Compound; Space group; Theory; Theoretical E_gap [eV]
P2O3; Fdd2; HSE06; 5.53